Computed values

At the PBE0-D3(BJ)//ωB97X-D3(BJ) level, the gas-phase dissociation Sn(acac)2 → Sn(acac) + acac (acac: acetylacetonato) (remark: not checked against measurements) shows a bond dissociation energy (BDE) at 0 K of 3.46 eV.
At the r2SCAN-D4//ωB97X-D3(BJ) level, the gas-phase dissociation MoCl3(PMe3)2 → MoCl3(PMe3) + PMe3 (remark: not checked against measurements; a ground state's spin is unsure) shows a bond dissociation energy (BDE) at 0 K of 1.47 eV.
According to PBE0-D3(BJ)//ωB97X-D3(BJ), the gas-phase dissociation V(OMe) → V + OCH3 (remark: not checked against measurements; a ground state's spin is unsure) has a bond dissociation energy (BDE) at 0 K of 4.13 eV.
At the ωB97M-V//ωB97X-D3(BJ) level, the unimolecular gas-phase decomposition of Co(CO)2(NO) to Co(CO)(NO) + CO (remark: not checked against measurements; unsure, as CCSD(T) disagrees; spin-contaminated) shows a bond dissociation energy (BDE) at 0 K of 1.21 eV.
At the B2GP-PLYP-D3(BJ)//ωB97X-D3(BJ) level, the unimolecular gas-phase decomposition of SiH3(NH2) to SiH3 + NH2 (remark: not checked against measurements) shows a bond dissociation energy (BDE) at 0 K of 4.31 eV.
At the r2SCAN-D4//ωB97X-D3(BJ) level, COCl2 → ClCO + Cl (gas phase) (remark: not checked against measurements) shows a bond dissociation energy (BDE) at 0 K of 3.27 eV.
At the B2GP-PLYP-D3(BJ)//ωB97X-D3(BJ) level, the gas-phase dissociation Ge(GeH3)Cl3 → Ge(GeH3)Cl2 + Cl (remark: not checked against measurements) shows a bond dissociation energy (BDE) at 0 K of 3.84 eV.
At the B2GP-PLYP-D3(BJ)//ωB97X-D3(BJ) level, the unimolecular gas-phase decomposition of AsH(NH2) to AsH + NH2 (remark: not checked against measurements) shows a bond dissociation energy (BDE) at 0 K of 2.71 eV.
At the r2SCAN-D4//ωB97X-D3(BJ) level, the gas-phase dissociation SiMe(OEt) → Si(OEt) + CH3 (remark: not checked against measurements) shows a bond dissociation energy (BDE) at 0 K of 2.91 eV.
At the CCSD(T)//ωB97X-D3(BJ) level, ReH2 → ReH + H (gas phase) (remark: not checked against measurements; a ground state's spin is unsure) shows a bond dissociation energy (BDE) at 0 K of 2.60 eV.
At the PBE0-D3(BJ)//ωB97X-D3(BJ) level, the gas-phase dissociation Mo(EtCp)2H2 → Mo(EtCp)H2 + EtCp (remark: not checked against measurements) shows a bond dissociation energy (BDE) at 0 K of 4.85 eV.
At the ωB97M-V//ωB97X-D3(BJ) level, PH(NH2) → P(NH2) + H (gas phase) (remark: not checked against measurements; a structure keeps a stray imaginary mode; a ground state's spin is unsure) shows a bond dissociation energy (BDE) at 0 K of 3.28 eV.